First-principles data

B3LYP-D4/C-PCM gives the fourth intermediate in the aqueous cleavage of the Si-O bond of SiF3-OSi(OH)3 (a cluster model of SiO2) by F⁻ (4 further explicit waters, etchant at 1 mol/L, associative path; at this point: adduct) a Si(central)–O(leaving) bond length of 1.920 Å.

B3LYP-D4/C-PCM gives the first intermediate in the aqueous cleavage of the Si-O bond of Si-OH at a bridgehead of the cage Si(OSiH2O)3SiH (a cluster model of SiO2) by water (3 further explicit waters, in pure water, associative path; at this point: adduct) a Si(central)–O(leaving) bond length of 1.670 Å.

ωB97X-D3(BJ) gives the transition state of the gas-phase ligand exchange Ni(dmap)2 + Si2H6 → NiH(dmap) + CH3N(CH3)CH2CH(CH3)OSiH2SiH3 (triplet path, step 2 of 2; dmap: 1-dimethylamino-2-propoxide) a Si–O distance (bond formed in the reaction) of 1.83 Å and a Si-O MBO (bond formed on reaction) of 0.64.

B3LYP-D4/C-PCM predicts that the second transition state in the aqueous cleavage of the Si-O bond of Si(C6H5)(OH)2-OSiH3 (a cluster model of a low-k film or a silane's monolayer) by water (helped by H3PO4) (3 further explicit waters, etchant at 1 mol/L, associative path; at this point: 2 H transfers) has a Si(central)–O(leaving) bond length of 1.826 Å and an absolute value of the imaginary frequency of 525 cm^-1.

B3LYP-D4/C-PCM gives the second transition state in the aqueous cleavage of the Si-O bond of Si(OH)2-O in the ring Si(OH)2O(SiH2O)4 (a cluster model of SiO2) by HF with H3PO4 (3 further explicit waters, etchant at 1 mol/L, its parts already together, associative path; at this point: H transfer) a Si(central)–O(leaving) bond length of 1.838 Å and an absolute value of the imaginary frequency of 547 cm^-1.

B3LYP-D4/C-PCM predicts that the first intermediate in the aqueous cleavage of the Si-O bond of Si(OSiH3)2(CH3)-OSiH3 (a cluster model of a low-k organosilicate) by water (helped by F⁻) (3 further explicit waters, etchant at 1 mol/L, associative path; at this point: adduct) has a Si(central)–O(leaving) bond length of 1.668 Å.